{"formula": "corundum (alumina)", "case": "Mg on the Al site neighboring Cl on the O site, most stable geometry for each charge state", "xc": "HSE06", "remark": "not checked against measurements", "defect relaxation volume for q = 0 [Å^3]": 15.2, "biaxial strain coefficient of the formation energy, (001) plane, tensile strain positive, charge state q = 0 [meV/%]": -392, "minimum ∂E_form/∂ε over orientations, uniaxial tension along [100] with lateral relaxation, charge state 0 [meV/%]": -149, "maximum ∂E_form/∂ε over orientations, uniaxial tension along [100] with lateral relaxation, charge state 0 [meV/%]": -122}
{"formula": "Al3 Pd2", "sg": "P-3m1", "case": "free-standing [0001] nanowire (d = 0.97 nm), 24 atoms/cell, cell formula Al14Pd10, 300 K, I ∥ wire axis", "xc": "PBEsol + non-self-consistent spin-orbit coupling on rescaled r2SCAN geometries", "remark": "not checked against measurements", "G_ball (ΔEF = -0.2 eV) [G₀]": 5.74, "G_ball (ΔEF = -0.1 eV) [G₀]": 5.50, "G_ball (ΔEF = +0.1 eV) [G₀]": 5.86, "G_ball (ΔEF = +0.2 eV) [G₀]": 5.99}
{"formula": "monoclinic hafnium oxide", "sg": "P21/c", "case": "F interstitial defect neighboring Ca on the Hf site, charge state -3", "xc": "r2SCAN", "remark": "such values missed their lab check", "O 1s binding energy shift relative to defect-free bulk in the initial-state approximation (single atom 4.0 Å from the defect centre) [eV]": -0.74}
{"formula": "the reaction SiBrI* → SiI* + Br* on Mo/Si-terminated tetragonal MoSi2(110)", "xc": "harmonic transition-state theory on r2SCAN+rVV10//rev-vdW-DF2", "remark": "the same calculation in rev-vdW-DF2 missed its lab check on barriers; no saddle, as the path falls straight to the products", "log10(kf/s⁻¹) at 200 °C": 12.7, "log10(kf/s⁻¹) at 300 °C": 12.6, "log10(kf/s⁻¹) at 400 °C": 12.6, "log10 of the reverse reaction rate per site in s⁻¹ at unit coverages and 300 °C": 10.2}
{"formula": "C (carbon)", "sg": "Fd-3m", "case": "C self-interstitial neighboring Al on a lattice site, most stable geometry for each charge state", "xc": "DD-r2SCAN", "defect relaxation volume for q = 0 [Å^3]": 19.0, "lowest (most negative or least positive) strain derivative of the formation energy among defect orientations, (001) biaxial tension, q = 0 [meV/%]": -1283, "biaxial strain coefficient of the defect formation energy ((001) plane, tensile positive), highest value over all orientations, charge state 0 [meV/%]": -716, "minimum ∂E_form/∂ε over orientations, uniaxial tension along [110] with lateral relaxation, charge state 0 [meV/%]": -677, "maximum ∂E_form/∂ε over orientations, uniaxial tension along [110] with lateral relaxation, charge state 0 [meV/%]": -300}
{"formula": "the reaction AlH3* → AlH2* + H* on Al-terminated Ni2Al3(10-11)", "xc": "harmonic transition-state theory on r2SCAN+rVV10//rev-vdW-DF2", "remark": "the same calculation in rev-vdW-DF2 missed its lab check on barriers", "log10(kf/s⁻¹) at 200 °C": 8.9, "log10(kf/s⁻¹) at 300 °C": 9.8, "log10(kf/s⁻¹) at 400 °C": 10.5, "log10 of the reverse reaction rate per site in s⁻¹ at unit coverages and 300 °C": 9.7, "log10 of the reactive uptake coefficient per gas-surface collision at T = 300 °C": 0.0}
{"formula": "bare Co(0001) slab", "case": "surface Co atom (bonded to 9 Co, and to Cl of the adsorbate; 0.1 Å above the adsorbate-free surface's top heavy atom; one of 3 alike) beside adsorbed atomic Cl, adsorption density 1.19 nm⁻²", "xc": "PBEsol ΔSCF on r2SCAN+rVV10 geometries", "remark": "about the mean of a spin-split line", "Co 2p3/2 core-level shift with respect to the substrate line [eV]": -0.21}
{"formula": "β-Si3N4(0001) covered with NH2 (6.0 nm⁻²) and NH (6.0 nm⁻²)", "case": "band of the rock of NH2 bonded to Si (the 3rd highest in wavenumber of 3 such; one mode per cell) at the reacting site after the step N-HfCl(NH2)2* + NH3 → N-Hf(NH2)3* + HCl (earlier: HfCl4 binds at N-H and loses Cl as HCl, then NH3 replaces the grafted group's Cl with NH2, releasing HCl (twice)), 1.5 nm² per periodic cell", "xc": "rev-vdW-DF2", "remark": "not checked against measurements; the product may have lower forms; less sure, as it couples to atoms that were held", "IR band intensity per simulation cell (electric field along the surface normal) [km/mol]": 0.8}
{"formula": "a bilayer of GaSe-type Ga2SSe (Se-Ga-Ga-S from the bottom) on GaSe in AbbA CaaC stacking", "case": "sites lettered from the bottom, anions in capitals, strained to a common lattice", "xc": "optB86b-vdW", "remark": "not checked against measurements", "out-of-plane potential difference (top minus bottom, in vacuum) [mV]": -240.3, "interlayer shear mode of rigid layers [cm^-1]": 13.7, "layer-breathing mode (LBM) frequency for rigid layers [cm^-1]": 25.9}
{"formula": "ZB gallium arsenide", "case": "Mo interstitial defect, ground-state configuration along the migration path", "xc": "r2SCAN", "remark": "this method missed its lab check", "lowest principal value of the elastic dipole tensor for q = +2, EF = E_VBM (positive = expansive) [eV]": 5.4, "intermediate principal value of the force dipole tensor (elastic dipole, positive for dilation of the crystal) in the +2 charge state, EF at the valence band top [eV]": 6.6, "maximum principal elastic dipole, charge +2, EF − E_VBM = 0 (positive for expansion) [eV]": 6.6}
{"formula": "Cu (copper)", "sg": "Fm-3m", "case": "cleavage fracture along a (100) sheet of B_i defects, boron sheet concentration 3.92/nm², equivalent to 1 in every 4 primitive planar cells, neutral supercell, split at an interlayer distance of 1.79 Å", "xc": "r2SCAN+rVV10 on r2SCAN geometries", "remark": "not checked against measurements", "change in relaxed cleavage energy per boron atom (energy of segregation from the crystal to the cleaved surface, negative means embrittlement) [eV]": -0.92, "relative change in relaxed work of separation with respect to the pure crystal [%]": -14.2, "relaxed cleavage energy (sum over both faces) [J/m2]": 3.49}
{"formula": "unmodified RuO2 (110) surface", "case": "ordered monolayer of the carboxylic acid C7H6O2 (R-COOH → RCOO* + H*, R = phenyl, H* on a surface anion), 3.4 × 10¹⁴ molecules/cm², 2 per cell", "xc": "r2SCAN+rVV10 on rev-vdW-DF2 geometries", "remark": "this kind of calculation missed its lab check; r2SCAN+rVV10's magnetism here may be an artefact; such changes were mostly too negative; without spin, though the layer may be magnetic", "ΔWF upon coating [eV]": -1.01}
{"formula": "B-niobium pentoxide", "case": "F interstitial defect", "xc": "r2SCAN with HSE06 band edges", "remark": "a lower state may be missing; the guest may have taken a host atom's site; a further charge may be stable", "most positive thermodynamically stable charge state [e]": 4}
{"formula": "gas-phase dissociation SbCl3(NMe3) → SbCl3 + NMe3", "xc": "ωB97M-V//ωB97X-D3(BJ)", "remark": "not checked against measurements", "0 K bond dissociation energy [eV]": 0.64}
{"formula": "the aqueous conversion of [VO(C4H4O6)(H2O)3] (distorted octahedral, doublet, ligand bound by 1 alcohol O and 1 carboxyl O, protonated at alcohol O and carboxyl O) to [VO(C4H4O6)(H2O)2] (square pyramidal, doublet, ligand bound by 1 alcohol O and 1 carboxyl O, protonated at alcohol O and carboxyl O)", "case": "balanced by liquid water; ligand, in any protonation state: L-tartrate", "xc": "LC-ωPBE-D3(BJ)/SMD//B3LYP-D4 with no outer waters", "remark": "not checked against measurements", "standard ΔG at 25 °C [kJ mol⁻¹]": -7.2}
{"formula": "reconstructed hydroxylated tetragonal SrTiO3(001), SrO-terminated, with OH bridging two Sr and lattice OH, after adsorbing 5.0 HCl per nm²", "case": "1.21 nm² slab cell", "xc": "RPBE//r2SCAN+rVV10", "remark": "a rebuilt layer, which a real surface needn't reach", "surface-modification-induced change in vacuum level relative to the electrostatic potential at the slab center [eV]": 1.48}